Computed values

[r²SCAN+rVV10//rev-vdW-DF2] reaction SiN(C(CH3)(NCH3))(CH3)* → Me-amd* + Si* on Ni/Si-terminated NiSi(111), Me-amd: N,N'-dimethylacetamidinate (remark: not checked against measurements): reaction energy (each species adsorbed separately) = -0.33 eV
[LDA] tetragonal (P42/nmc) Hf0.5Zr0.5O2:Sc with Sc at a cation-site fraction of 12.5% and compensating V_O at an O-site fraction of 3.12%, on a (111) polar-phase template at +2% epitaxial strain, in its own energetically favored orientation, one Hf14Zr14Sc4O62 quasirandom configuration (remark: not checked against measurements; the tetragonal cell is distorted, and is tetragonal only on average): mean optical permittivity = 5.23
[PBE0-D3(BJ)/SMD//B3LYP-D4] aqueous cleavage of the Si-O bond of Si(OSi(OH)3)(OH)2-OSi(OH)3 (a cluster model of SiO2) by H3PO4, microsolvated by 3 extra waters, 1 mol/L etchant, associative route (remark: this method missed its lab check): Gibbs energy barrier at 25 °C (largest rise from the reactants or any minimum reached first) = 60.7 kJ/mol, log10 of the Eyring rate per bond in s⁻¹ (25 °C, 1 mol/L of etchant) = 2.2
[harmonic transition-state theory on r²SCAN+rVV10//rev-vdW-DF2] elementary step RuO(CH3)F3* + H* → RuOF3* + CH4* on Ru(0001) (remark: the same calculation in rev-vdW-DF2 missed its lab check on barriers; a much lower path may exist; the saddle is mainly another motion than the bond's breaking): log10 of the forward rate constant in s⁻¹ (200 °C, per site at unit coverages) = -1.5, log10 of the forward rate constant in s⁻¹ (300 °C, per site at unit coverages) = 1.1, log10 of the forward rate constant in s⁻¹ (400 °C, per site at unit coverages) = 2.9, log10 of the backward rate constant in s⁻¹ (300 °C, per site at unit coverages) = -0.4
[RPBE//rev-vdW-DF2] surface reaction CH2N_ads → HCN_ads + H_ads on CoAl(110), Al/Co termination (remark: not checked against measurements): reaction energy (each species adsorbed separately) = -0.25 eV
[HSE06] tetragonal PbTiO3 in P4mm, As on Pb's site, with the pure elements as reservoirs (remark: not checked against measurements): formation energy with Fermi level in mid gap = 0.65 eV, most stable charge with Fermi level in mid gap = 1 e, formation energy with Fermi level at valence band top (charge +1) = -0.92 eV, formation energy with Fermi level at valence band top (charge 0) = 1.84 eV
[CCSD(T)//ωB97X-D3(BJ)] ZrF(OH)2 → ZrF(OH) + OH (gas phase) (remark: not checked against measurements; a ground state's spin is unsure): bond dissociation energy at 0 K = 5.80 eV
[rev-vdW-DF2] NH3/γ-TiAl(110) (Al-terminated) (remark: this method missed its lab check on binding energies): harmonic free energy of adsorption at 10 Pa (200 °C) = 0.22 eV, harmonic free energy of adsorption at 10 Pa (300 °C) = 0.43 eV, harmonic free energy of adsorption at 10 Pa (400 °C) = 0.64 eV
[LAK on r²SCAN geometries] amorphous oxide of In and Ga in the atomic ratio 1:1, O atom (bonded to 2 In and 1 Ga; 3.55 Å from the defect) at interstitial H (charge +1; as a hydroxyl; nearest metals In at 2.6 Å, Ga at 2.8 Å, In at 2.8 Å, Ga at 3.0 Å and Ga at 3.0 Å) (remark: such values missed their lab check; a learned potential made the glass): quadrupole coupling C_Q of ¹⁷O = 4.73 MHz
[r²SCAN+rVV10] low-cristobalite SiO2(101) carrying 4.9 single silanol (≡Si–OH) sites per nm², etch step (*O)3SiBr + HF(g) → (*O)2SiBrF + *OH (HF breaking the Si-O back bond), simulation box with 1.63 nm² in-plane area (remark: this method missed its lab check on barriers): activation barrier (from the adsorbed state) = 1.58 eV, transition-state energy (relative to the separated reactants) = 0.94 eV, reverse barrier = 0.34 eV, overall barrier (largest rise from any state to a later one) = 1.58 eV
[rev-vdW-DF2//r²SCAN+rVV10] amorphous HfO2 surface with an F coverage of 6.7 nm⁻², reaction Hf* + 4 F* + 2 Zn(C2H5)2(g) → Hf vacancy + HfF2(C2H5)2(g) + 2 ZnF(C2H5)(g) at a top Hf atom (originally bonded to 5 F and 1 O), periodic surface cell, 1.19 nm² in area (remark: r2SCAN+rVV10 missed its lab check on which materials etch; one patch of a glass that a learned potential made; the surface is metastable, as it has a lower form): overall reaction energy per atom removed = 5.59 eV
[DD-r²SCAN] w-AlN, Al vacancy complexed with an Y-for-Al substitution, net magnetization 3 μB (q = 0), 2 μB (q = -1) (remark: the spin is unsure; such barriers missed their lab check, and real ones can be far lower): Marcus capture barrier (hole capture at charge -1) = 1.08 eV
[r²SCAN on r²SCAN+rVV10 geometries] lithium substituting for zinc at the 180-degree domain wall on (10-10) in wurtzite ZnO, IDB* zigzag wall, q = -1, 101 Å² of wall per defect, wall kept planar as it moves (remark: not checked against measurements; uncorrected for its images' field, which can attract the wall): barrier for the wall to step through the defect (easier direction) = 1.374 eV, barrier for the wall to step through the defect (harder direction) = 1.496 eV, highest overall climb for the wall to pass the defect (easier direction) = 1.544 eV, highest overall climb for the wall to pass the defect (harder direction) = 1.554 eV
[rev-vdW-DF2] H in place of one Ni atom 2.1 Å below the Al/Ni-terminated NiAl(110) surface, H sits at the side of the vacancy, whose formation is included: height of H above the clean surface's top atoms = -1.23 Å, displacement of H from the lattice site = 1.22 Å, distance from H to the nearest Ni = 1.56 Å, Bader charge of H = -0.58 e, largest displacement of a host atom = 0.07 Å
[PBEsol] orthorhombic antipolar ZrO2 (space group No. 61, Pbca) containing carbon on 6.25% of its cation sites, zero external stress, random alloy modelled by one Zr30C2O64 SQS (remark: not checked against measurements): energy relative to the polar Pca21 phase = -2.3 meV per formula unit
[RPBE] Co substituting for Si at the coincidence interface of B20 CoSi(001) with Ta-terminated WC-type TaN(0001), one antisite atom per 1.54 nm², 8:21 coincidence of surface cells, 0° rotation, TaN strained by -0.5% and -1.5% (remark: the same calculation in r2SCAN missed its lab check; an idealized interface, with no sites tried inside the TaN; the interface was relaxed in a higher electronic state; the host has moments that may be an artifact; the conductor would break within itself first): Rice-Wang change in the work of separation per antisite atom (negative if embrittling) (antisite atom on the TaN fracture surface) = 1.35 eV
[HSE06 on r²SCAN geometries] InGaZnO4 (R3m) with Ta on 25% of the Zn sites (3.1×10²¹ cm⁻³), crystal with Ga and Zn in separate layers, periodic array of neutral dopants, at the undoped r2SCAN lattice, site symmetry m, no spin-orbit coupling (remark: this method missed its lab check; another form is close in energy, and other methods may prefer it): optical effective mass along c (undoped host with as many electrons in rigid bands) = 1.05 m_e, optical effective mass perpendicular to c (undoped host with as many electrons in rigid bands) = 0.673 m_e
[r2SCAN] InGaZnO4 (amorphous, low density, 5.24 g/cm³), Ga atom (bonded to 4 O; 3.97 Å from the defect) at interstitial H (charge -1; as a hydroxyl; nearest metals Zn at 2.5 Å, In at 2.5 Å, In at 2.6 Å, Zn at 2.6 Å and In at 3.6 Å) (remark: not checked against measurements; a learned potential made the glass; metals trap two of the electrons, and in HSE06 such forms are almost never as stable as charge +1; includes a lasting rearrangement of the glass; without the cell's charged background, about 0.2 eV higher per unit of positive charge; with the core hole its sign may differ): initial-state Ga 1s binding-energy shift (relative to its element's mean in the defect-free film) = -0.32 eV, initial-state Ga 1s binding-energy shift (relative to the same atom without the defect) = 0.14 eV
[transition-state theory on r²SCAN+rVV10] diamond(111), with one H on each top C atom, etch step (*C)3CH + H2O(g) → (*C)3C(OH) + H2(g) (H2O replacing H), 0.88 nm² cell (remark: this method missed its lab check on barriers): log10 of the rate of crossing the barrier in s⁻¹ (from the gas at 1 Torr, per free site, 25 °C) = -58.7, log10 of the rate of crossing the barrier in s⁻¹ (from the gas at 1 Torr, per free site, 250 °C) = -31.5, log10 of the rate of crossing the barrier in s⁻¹ (from the gas at 1 Torr, per free site, 600 °C) = -16.7, log10 of the rate constant of crossing the barrier in s⁻¹ (from the adsorbed state, 25 °C) = -52.3
[optB88-vdW//rev-vdW-DF2] SiCl3OC(CH3)(CHC(CH3)(O))* → acac* + SiCl3* on the Si-terminated IrSi(011) surface (b < a < c), acac: acetylacetonate (remark: the same calculation in rev-vdW-DF2 missed its lab check; a lower, chelated state may have been missed): activation barrier from the adsorbed reactant = 1.82 eV
[harmonic transition-state theory on rev-vdW-DF2] loss of one H atom from adsorbed MoO2(C2H5)F to the Mo(110) surface, leaving MoO2(C2H4)F* and H* (remark: this method missed its lab check on barriers): log10 of the forward rate constant in s⁻¹ (200 °C) = 9.2, log10 of the forward rate constant in s⁻¹ (300 °C) = 9.7, log10 of the forward rate constant in s⁻¹ (400 °C) = 10.2, log10 of the backward rate constant in s⁻¹ (300 °C, per site at unit coverages) = 2.2
[HSE06-D3(BJ)//r²SCAN+rVV10] Si(001)-(2×1)-H surface, one Ge atom located just below the surface reaction site, reaction Ge2H6(g) + H* → GeH3* + GeH4(g) (exchange with a surface group; the molecule's Ge atom gives one of its own H atoms to the leaving group, and takes the surface's) at a surface Si atom, slab model with a 2.36 nm² lateral cell (remark: not checked against measurements; the saddle covers only part of the step): activation barrier (from the adsorbed state) = 1.68 eV, transition-state energy (relative to the separated reactants) = 1.13 eV, reverse barrier (from the adsorbed products) = 1.62 eV, overall barrier (largest rise from any state to a later one, desorption included) = 1.68 eV
[LAK on r²SCAN geometries] amorphous phase of In-Ga-Zn-O with 2:1:1 cation stoichiometry, Ga atom (bonded to 4 O; 3.97 Å from the defect) at an O vacancy holding one H (charge +1; as H on metal; the missing O was bonded to 1 In and 2 Ga; nearest metals In at 1.9 Å, Ga at 2.4 Å, Ga at 2.7 Å, Zn at 3.2 Å and Zn at 3.3 Å) (remark: such values missed their lab check; a learned potential made the glass): quadrupole coupling C_Q of ⁷¹Ga = -17.6 MHz
[PBE0-D3(BJ)/SMD//B3LYP-D4] the aqueous cleavage of the Al-N bond of Al(OH)2(H2O)-NHAl(OH)2(H2O) (a cluster model of AlN) by HBr, 3 further explicit waters, etchant at 1 mol/L, its parts already together, direct path with no adduct (remark: this method missed its lab check; the change with temperature is unreliable; the metal has fewer neighbors than in many solids, so may react far more easily than its film; the metal may hold too few waters; ωB97M-V's barriers on metals are below measured ones; forms with a further bridge, which can be much lower, were left out): log10 of the Eyring rate per bond in s⁻¹ (80 °C, 1 mol/L of preassociated etchant) = 3.4
[r2SCAN] amorphous phase of In-Ga-Zn-O with 4:1:1 cation stoichiometry, O atom (bonded to 1 In, 1 Ga and 1 Zn at 1.89 to 2.09 Å), quenched structure 1, no defects (remark: such values missed their lab check; a learned potential made the glass): quadrupole coupling C_Q of ¹⁷O = 4.54 MHz, field-gradient asymmetry η = 0.74
[r²SCAN+rVV10] polar orthorhombic (Pca21) HfO2 with Y on 6.25% of the cation sites and compensating vacancies on 1.56% of the O sites, with the dopants filling adjacent cation planes in turn, normal to the polar phase's b axis, stress-free, Hf30Y2O63 cell, lowest unconstrained path found for polarization reversal in 32 formula units (remark: not checked against measurements): switching barrier = 52.7 meV per formula unit
[rev-vdW-DF2] tantalum–N(CH3)2 fragment on the Si-terminated TaSi2(10-12) surface: net Bader charge on the adsorbate = 0.78 e, work function change on adsorption (one adsorbate per 1.53 nm²) = -0.65 eV, highest harmonic wavenumber of the adsorbate = 3015 cm-1
[LAK on r²SCAN geometries] amorphous phase of In-Ga-Zn-O with 10:1:1 cation stoichiometry, In atom (bonded to 5 O; 3.61 Å from the defect) at an O vacancy holding one H (charge +1; as H on metal; the missing O was bonded to 2 In, 1 Ga and 1 Zn; nearest metals In at 2.1 Å, Zn at 2.2 Å, In at 2.2 Å, Ga at 2.4 Å and In at 3.6 Å) (remark: such values missed their lab check, which had only other elements; a learned potential made the glass; the sign means little, as η is near 1): quadrupole coupling C_Q of ¹¹⁵In = -176 MHz
[HSE06 ΔSCF on r²SCAN geometries] monoclinic ZrO2 in #14, O self-interstitial complexed with the O self-interstitial, charge +2, atom: O with 2 O at 1.46 to 1.50 Å and 2 Zr at 2.31 to 2.55 Å, part of the defect (remark: such values missed their lab check): core-level O 1s binding-energy shift (relative to the mean over O's sites in the perfect crystal) = 5.79 eV
[r²SCAN+rVV10] fluorinated β-Ga2O3 (010) surface with an F coverage of 11.6 nm⁻², reaction Ga(tfac)* + F* + Htfac(g) → Ga(tfac)2* + HF(g) (tfac = trifluoroacetylacetonate) at a top Ga atom (originally bonded to 3 F and 2 O), periodic surface cell, 1.37 nm² in area (remark: not checked against measurements; a state may be metastable; the surface is metastable, as it has a lower form): reaction energy of the ligand's uptake = 0.19 eV
[B2GP-PLYP-D3(BJ)//ωB97X-D3(BJ)] CH2I2 → CH2I + I (gas phase) (remark: not checked against measurements): bond dissociation energy at 0 K = 2.13 eV
[r2SCAN] amorphous phase of In-Ga-Zn-O with 1:3:6 cation stoichiometry, O atom (bonded to 1 Ga and 3 Zn; 3.91 Å from the defect) at interstitial H (charge -1; as a hydroxyl; nearest metals Ga at 2.3 Å, Zn at 2.4 Å, Zn at 2.7 Å, Zn at 2.8 Å and In at 3.0 Å) (remark: such values missed their lab check; a learned potential made the glass; metals trap two of the electrons, and in HSE06 such forms are almost never as stable as charge +1): quadrupole coupling C_Q of ¹⁷O = 3.24 MHz, field-gradient asymmetry η = 0.78